When tetragonal MgV2Rh3 (P4/mmm, #123) is calculated with r2SCAN+SOC, the magnetic moment per atom is 0.3 μ_B/atom.
We ran r²SCAN on RuNi5Sn2 (I4/mmm) and found that its magnetic moment per atom is 0.3 μ_B/atom.